| Crystal | Symmetry | Functional | Result |
|---|---|---|---|
| MgH2P2O7 | C2/c | r2SCAN meta-GGA | m_e* 0.50 m_e |
| monoclinic CuMn4O8 | C2/m, no. 12 | r2SCAN+U | C44 95.6 GPa; C55 19.1 GPa; C66 30.0 GPa; C15 -23.9 GPa; C25 -7.3 GPa; C35 10.9 GPa |
| orthorhombic Mg2Pt3Si5 | Cmc2_1, no. 36 | r2SCAN meta-GGA | CIELAB lightness 75; CIE a* 1; b* (CIELAB color) 1; CIELAB chroma 2 |
| triclinic C20H12N2O2 | P-1, no. 2 | r2SCAN+rVV10 | E_form -0.11 eV atom⁻¹ |
| cubic CaY3Fe | Pm-3m, no. 221 | r2SCAN meta-GGA | ε_2 at 3 eV excluding the intraband (Drude) term 11; ε_2 at 5 eV excluding the intraband (Drude) term 3.6 |
| orthorhombic TiNbNi | Fmmm, no. 69 | r2SCAN meta-GGA | real part ε_1 of the complex permittivity for 633 nm light -9.4; imaginary permittivity ε″ at 633 nm 30 |
| D022 TiAl3 | - | r2SCAN meta-GGA | ε_2 at 3 eV excluding the intraband (Drude) term 22; ε_2 at 5 eV excluding the intraband (Drude) term 21 |
| rhombohedral Mg2NiWO6 | R3, no. 146 | r2SCAN+U shifted to the HSE06 gap | n_⊥c (λ = 589 nm) 2.16; n (E ∥ c, λ = 589 nm) 2.17 |
| cubic NaInBr2 | Fd-3m, no. 227 | r2SCAN+rVV10 shifted to the HSE06 gap | photon energy at which the direct absorption coefficient reaches 10 μm⁻¹ 3.75 eV; direct optical absorption coefficient α at λ = 589 nm 0.00 per μm; ideal solar cell efficiency η (thickness L = 0.5 μm, direct absorption) 0.7 % |
| tetragonal LiZr3Ir4 | I4/mmm, no. 139 | r2SCAN meta-GGA | mean atoms-in-molecules (AIM) basin volume for Li 3.1 Å3; mean atoms-in-molecules (AIM) basin volume for Zr 12.1 Å3; mean atoms-in-molecules (AIM) basin volume for Ir 23.4 Å3 |
| K2(ClF4)(HF2) | P-1 | r2SCAN meta-GGA | 2p-projected electron count per F site in the occupied bands 5.5; centroid of the occupied F 2p PDOS (E_VBM = 0) -2.10 eV |
| monoclinic Fe3Rh2Ir4 | C2/m, no. 12 | r2SCAN meta-GGA | DOS at E_F with SOC 0.73 per eV per atom; SOC-corrected cohesive energy 5.64 eV atom⁻¹ |
| K2AgCuF6 | Fm-3m | r2SCAN meta-GGA | energy offset ΔE to the next same-spin valence band 0.00 eV |
| monoclinic K3(S2O7)(HSO4) | P2_1/c, no. 14 | r2SCAN meta-GGA | EFG V_zz (H) 2.56 ×10²¹ V/m²; hydrogen electric field gradient (EFG) asymmetry parameter 0.19; absolute value of the nuclear quadrupole coupling constant of hydrogen 0.177 MHz; max. NQR freq. (H) 0.141 MHz |
| orthorhombic Rh3Ir | Cmmm, no. 65 | r2SCAN meta-GGA | density of states at the Fermi level 1.16 per eV per atom |
| ScTe5 | Cmcm | r2SCAN+rVV10 | Sc 3d PDOS at E_F (states/eV/Sc atom) 0.20; Te 5s PDOS at E_F (states/eV/Te atom) 0.009; Te 5p PDOS at E_F (states/eV/Te atom) 0.25 |
| Hf5RhSb2 | I4/mcm | r2SCAN meta-GGA | mean atoms-in-molecules (AIM) basin volume for Hf 16.9 Å3; mean atoms-in-molecules (AIM) basin volume for Rh 23.0 Å3; mean atoms-in-molecules (AIM) basin volume for Sb 29.4 Å3 |
| IrAsS | Pca21 | r2SCAN meta-GGA | electron density-of-states effective mass 0.65 m_e; N_c at room temperature 1.3e+19 cm⁻³; energy offset of the second conduction band from the first 0.67 eV; m_h* 0.78 m_e; density-of-states mass m_d* for holes 3.1 m_e; effective valence band density of states (300 K) 1.4e+20 cm⁻³ |
| KAu(IO3)4 | P1 | r2SCAN meta-GGA | band gap pressure coefficient 5.5 meV/GPa; calculated band-gap deformation potential dE_g/d ln V -0.10 eV; calculated rate of change of the minimum vertical gap with the natural logarithm of volume -0.06 eV; bulk modulus under hydrostatic loading 18.9 GPa |
| tetragonal CaAu2S2 | I4_1/amd, no. 141 | HSE06 hybrid DFT | calculated E_gap 2.08 eV |
| monoclinic NiAuZn3 | P2_1/m, no. 11 | r2SCAN meta-GGA | shortest Ni–Zn bond length 2.55 Å; shortest Au–Zn bond length 2.61 Å |
| rhombohedral NiPdPt2 | R-3m, no. 166 | r2SCAN meta-GGA | E_form -0.12 eV atom⁻¹ |
| tetragonal Sr2Ag3AlGe4 | P-4m2, no. 115 | r2SCAN meta-GGA | 4d-projected electron count per Ag site in the occupied bands 9.8; Ag 4d-band center vs. E_F (occupied states) -5.35 eV; 3p-projected electron count per Al site in the occupied bands 2.1; Al 3p-band center vs. E_F (occupied states) -4.19 eV; 4s-projected electron count per Ge site in the occupied bands 1.6; Ge 4s-band center vs. E_F (occupied states) -8.40 eV |
| tetragonal Ti3CoZn2 | P4/mmm, no. 123 | r2SCAN meta-GGA | ε_2 at 3 eV excluding the intraband (Drude) term 17; ε_2 at 5 eV excluding the intraband (Drude) term 6.8 |